amorphous 34.2In$_2$O$_3$·29.5GeO$_2$·18.8SiO$_2$·17.4ZnO; r²SCAN+rVV10 (remark: a learned potential made the glass); density 5.52 g/cm³
a-Ti$_{33.33}$O$_{66.67}$ (at.%), Ti$_{i}$ center, avg. over sites; HSE (remark: this method failed its lab check; a learned potential made the glass); transition level above valence band (+4/+3) 3.07 eV; transition level below conduction band (+4/+3) 1.17 eV
amorphous 61ZnO·24HfO$_2$·15MgO; r²SCAN (remark: a learned potential made the glass); static dielectric constant 14.545
a-Ga$_{25}$Ag$_5$Te$_{70}$; r²SCAN+rVV10 (remark: a learned potential made the glass); density 5.682 g/cm³; Young's modulus 27.300 GPa; mean coordination 3.130; mean bond length 2.734 Å; formation energy -0.152 eV/atom
amorphous Ge20Se48Te32; r²SCAN+rVV10 (remark: a learned potential made the glass; its conductivities tend to be high); Cahill-Pohl minimum thermal conductivity at 300 K 0.23 W/(m K); Cahill-Pohl minimum thermal conductivity at high temperature 0.24 W/(m K); longitudinal speed of sound 2.09 km/s; transverse speed of sound 1.14 km/s
amorphous Al39Zr39Ga17Ti5 oxide; r²SCAN+rVV10 (remark: a learned potential made the glass); density 4.55 g/cm³
amorphous 59TiO$_2$·41PbO; r²SCAN (remark: a learned potential made the glass); static dielectric constant 28.640
amorphous Si26Ag16S58; r²SCAN+rVV10 (remark: a learned potential made the glass); density 3.20 g/cm³
a-(ZrO$_2$)$_{0.864}$(Y$_2$O$_3$)$_{0.136}$; r²SCAN with HSE06's shift (remark: a learned potential made the glass); calculated Tauc gap 5.190 eV; refractive index at 633 nm 2.122
amorphous WO3, Nb on W's site, mean over sites; HSE (remark: this method missed its lab check; a learned potential made the glass); vertical level above valence band (charge 0 to -1) 3.24 eV; vertical level below conduction band (charge 0 to -1) 0.52 eV
a-(SiO$_2$)$_{0.69}$(GeO$_2$)$_{0.31}$; r²SCAN with HSE06's shift (remark: a learned potential made the glass); calculated Tauc gap 5.970 eV; refractive index at 633 nm 1.502
a-(HfO$_2$)$_{0.59}$(SiO$_2$)$_{0.41}$; r²SCAN+rVV10 (remark: a learned potential made the glass); electronic dielectric constant 3.33; static dielectric constant 11.4